Simulation summary

Calculations on silver(II) pyrosulfate (AgS₂O₇) (P-1, triclinic) with r2SCAN yield a rms displacement along one axis at 298 K (Ag) of 0.122 Å, a rms displacement along one axis at 298 K (S) of 0.125 Å and a rms displacement along one axis at 298 K (O) of 0.155 Å.
With r2SCAN, we obtain for ZnGeAsP (I2₁2₁2₁, orthorhombic) a rms displacement along one axis at 298 K (Zn) of 0.098 Å, a rms displacement along one axis at 298 K (Ge) of 0.082 Å, a rms displacement along one axis at 298 K (As) of 0.083 Å and a rms displacement along one axis at 298 K (P) of 0.083 Å.
With r2SCAN, we obtain for KHTeOF4 (P21) a rms displacement along one axis at 298 K (K) of 0.169 Å, a rms displacement along one axis at 298 K (H) of 0.199 Å, a rms displacement along one axis at 298 K (Te) of 0.139 Å, a rms displacement along one axis at 298 K (O) of 0.165 Å and a rms displacement along one axis at 298 K (F) of 0.195 Å.
Calculations on CuGaTeSe (R3m, rhombohedral) with r2SCAN+rVV10 yield a rms displacement along one axis at 298 K (Cu) of 0.128 Å, a rms displacement along one axis at 298 K (Ga) of 0.114 Å, a rms displacement along one axis at 298 K (Te) of 0.109 Å and a rms displacement along one axis at 298 K (Se) of 0.105 Å.
Calculations on sodium ozonide (NaO₃) (Imm2, orthorhombic) with r2SCAN yield a rms displacement along one axis at 298 K (Na) of 0.147 Å and a rms displacement along one axis at 298 K (O) of 0.158 Å.
Calculations on SrRhTeO₆ (P312, trigonal) with r2SCAN yield a rms displacement along one axis at 298 K (Sr) of 0.087 Å, a rms displacement along one axis at 298 K (Rh) of 0.065 Å, a rms displacement along one axis at 298 K (Te) of 0.065 Å and a rms displacement along one axis at 298 K (O) of 0.090 Å.
Calculations on BiMnWO₆ (Cc, monoclinic) with r2SCAN+U yield a rms displacement along one axis at 298 K (Bi) of 0.088 Å, a rms displacement along one axis at 298 K (Mn) of 0.076 Å, a rms displacement along one axis at 298 K (W) of 0.070 Å and a rms displacement along one axis at 298 K (O) of 0.091 Å.
With r2SCAN+rVV10, we obtain for NiP₂S₆ (C2, monoclinic) a rms displacement along one axis at 298 K (Ni) of 0.090 Å, a rms displacement along one axis at 298 K (P) of 0.095 Å and a rms displacement along one axis at 298 K (S) of 0.110 Å.
With r2SCAN, we obtain for ZnSnAsP (Cc, monoclinic) a rms displacement along one axis at 298 K (Zn) of 0.105 Å, a rms displacement along one axis at 298 K (Sn) of 0.090 Å, a rms displacement along one axis at 298 K (As) of 0.090 Å and a rms displacement along one axis at 298 K (P) of 0.090 Å.
With r2SCAN+rVV10, we obtain for YInSe₃ (P3m1, trigonal) a rms displacement along one axis at 298 K (Y) of 0.105 Å, a rms displacement along one axis at 298 K (In) of 0.115 Å and a rms displacement along one axis at 298 K (Se) of 0.109 Å.
With r2SCAN+rVV10, we obtain for Mg₃Se₂S (Cc, monoclinic) a rms displacement along one axis at 298 K (Mg) of 0.119 Å, a rms displacement along one axis at 298 K (Se) of 0.112 Å and a rms displacement along one axis at 298 K (S) of 0.109 Å.
With r2SCAN+rVV10, we obtain for ordered Mg₀.₅Hg₀.₅Te (P-4m2, tetragonal) a rms displacement along one axis at 298 K (Mg) of 0.153 Å, a rms displacement along one axis at 298 K (Hg) of 0.192 Å and a rms displacement along one axis at 298 K (Te) of 0.144 Å.
Calculations on MnSO4·H2O (C2/c) with r2SCAN+U yield a rms displacement along one axis at 298 K (Mn) of 0.104 Å, a rms displacement along one axis at 298 K (H) of 0.180 Å, a rms displacement along one axis at 298 K (S) of 0.096 Å and a rms displacement along one axis at 298 K (O) of 0.127 Å.
With r2SCAN+rVV10, we obtain for CoFeS₂ (Aem2, orthorhombic) a rms displacement along one axis at 298 K (Co) of 0.108 Å, a rms displacement along one axis at 298 K (Fe) of 0.100 Å and a rms displacement along one axis at 298 K (S) of 0.104 Å.
With r2SCAN+rVV10, we obtain for FeIn₂TeSe₃ (P1, triclinic) a rms displacement along one axis at 298 K (Fe) of 0.125 Å, a rms displacement along one axis at 298 K (In) of 0.126 Å, a rms displacement along one axis at 298 K (Te) of 0.120 Å and a rms displacement along one axis at 298 K (Se) of 0.122 Å.
With r2SCAN+rVV10, we obtain for Cd₃Te₂Se (Cc, monoclinic) a rms displacement along one axis at 298 K (Cd) of 0.154 Å, a rms displacement along one axis at 298 K (Te) of 0.134 Å and a rms displacement along one axis at 298 K (Se) of 0.131 Å.
With r2SCAN, we obtain for Ag2MnInS4 (I-4) a rms displacement along one axis at 298 K (Ag) of 0.171 Å, a rms displacement along one axis at 298 K (Mn) of 0.130 Å, a rms displacement along one axis at 298 K (In) of 0.135 Å and a rms displacement along one axis at 298 K (S) of 0.136 Å.
With r2SCAN, we obtain for Cu₂MnGeTe₂S₂ (C2, monoclinic) a rms displacement along one axis at 298 K (Cu) of 0.131 Å, a rms displacement along one axis at 298 K (Mn) of 0.120 Å, a rms displacement along one axis at 298 K (Ge) of 0.096 Å, a rms displacement along one axis at 298 K (Te) of 0.103 Å and a rms displacement along one axis at 298 K (S) of 0.102 Å.
Calculations on BeZnGe₂As₄ (I-4, tetragonal) with r2SCAN yield a rms displacement along one axis at 298 K (Be) of 0.097 Å, a rms displacement along one axis at 298 K (Zn) of 0.096 Å, a rms displacement along one axis at 298 K (Ge) of 0.082 Å and a rms displacement along one axis at 298 K (As) of 0.082 Å.
With r2SCAN+U, we obtain for ScTi₂VO₆ (P1, triclinic) a rms displacement along one axis at 298 K (Sc) of 0.066 Å, a rms displacement along one axis at 298 K (Ti) of 0.062 Å, a rms displacement along one axis at 298 K (V) of 0.063 Å and a rms displacement along one axis at 298 K (O) of 0.073 Å.
Calculations on Al₂CrS₄ (I-4, tetragonal) with r2SCAN yield a rms displacement along one axis at 298 K (Al) of 0.103 Å, a rms displacement along one axis at 298 K (Cr) of 0.128 Å and a rms displacement along one axis at 298 K (S) of 0.110 Å.
Calculations on MgBeSn₂As₄ (I-4, tetragonal) with r2SCAN+rVV10 yield a rms displacement along one axis at 298 K (Mg) of 0.110 Å, a rms displacement along one axis at 298 K (Be) of 0.108 Å, a rms displacement along one axis at 298 K (Sn) of 0.096 Å and a rms displacement along one axis at 298 K (As) of 0.096 Å.
Calculations on Be2Sn2As3P (C2) with r2SCAN yield a rms displacement along one axis at 298 K (Be) of 0.095 Å, a rms displacement along one axis at 298 K (Sn) of 0.084 Å, a rms displacement along one axis at 298 K (As) of 0.082 Å and a rms displacement along one axis at 298 K (P) of 0.082 Å.
Calculations on PtSe₂F (P-1, triclinic) with r2SCAN+rVV10 yield a rms displacement along one axis at 298 K (Pt) of 0.082 Å, a rms displacement along one axis at 298 K (Se) of 0.090 Å and a rms displacement along one axis at 298 K (F) of 0.143 Å.